With HSE06@PBE, we obtain for a free-standing 2D crystal of W$_3$S$_5$Se (uniaxial Δa/a$_0$ = +2.25% at fixed transverse dimensions, with a the shortest lattice vector) (remark: doubtful) an EA of 3.56 eV.
With PBE, we obtain for tetragonal Sr$_2$MnVO$_6$ (P4/mmm) a net spin moment of 0.28 Bohr magnetons per atom.
Calculations on Cs2TiF6 (P-3m1) (on the lattice of Tl2TiF6) with GW (G0W0@PBE) yield a calculated E$_g$ of 8.71 eV.
With SevenNet-0+D3(BJ) (machine-learned potential), we obtain for tetragonal SiO$_2$ (I4$_1$/amd) (-0.8% uniaxial strain parallel to [100]) a lowest Γ-point phonon frequency excluding acoustic modes (imaginary reported as negative) of 305.2 cm^-1.
Calculations on Pb4SnSe5 (I4/mmm) (-2% biaxial strain in the (001) plane) with PBE yield a V/N of 28.6 Å³/atom.
Calculations on hexagonal CoNi$_4$Cu$_5$ (P-6m2) with PBE (remark: doubtful) yield a DOS within ~0.2 eV of E$_F$ of 1.142 states/eV per atom.
Calculations on monoclinic Sc$_7$AlN$_8$ (Cm) (cell parameters taken from In$_7$AlN$_8$) with r²SCAN (remark: doubtful) yield a harmonic mean of the directional hole effective masses of 3.043 m0.
Calculations on rhombohedral InGa$_2$AlSe$_6$ (R3) (-3% uniaxial strain parallel to [0001]) with optB88-vdW (remark: doubtful: the k-mesh, or the interpolation on it, may be too coarse) yield a DOS within ~0.2 eV of E$_F$ of 0.023 states/eV per atom.
Calculations on triclinic K$_4$TeO$_5$ (P-1) with PBE (remark: doubtful: it includes the strain energy of another functional's geometry) yield a heat of formation of -1.28 eV/atom.
With PBE+D3(BJ), we obtain for orthorhombic K$_5$Sr$_2$P$_3$ (Fmmm) a harmonic mean of the directional hole effective masses of 0.640 m0.
Calculations on trigonal W$_2$MoS$_9$ (P-3m1) with PBEsol yield a heat of formation of -0.03 eV/atom.
With PET-OMat-S (machine-learned potential), we obtain for MnFeNi6 (Fm-3m) a lowest Γ-point phonon frequency excluding acoustic modes (imaginary reported as negative) of 131.8 cm^-1.
With PBE, we obtain for trigonal SiGe$_{11}$ (P3m1) (+1.5% uniaxial strain parallel to [11-20]) a cell parameter a of 4.044 Å, a length of lattice vector c of 19.97 Å, a theoretical density of 4.811 g/cc, a mean nearest-neighbour distance of 2.475 Å, a shortest Si–neighbor distance in the first coordination shell of 2.444 Å and a longest Si–X distance (X = first-shell neighbor) of 2.477 Å.
Calculations on BaSrZr2O6 (Fm-3m) with LDA yield a calculated E$_g$ of 3.18 eV.
Calculations on fcc Ir (Fm-3m) with PBE yield a K$_0$ of 341 GPa. Measurements on it find a bulk modulus of 370 GPa (fcc).
With r²SCAN, we obtain for monoclinic Hf$_2$TiIrSi$_4$ (Pm) a V/N of 15.6 Å³/atom.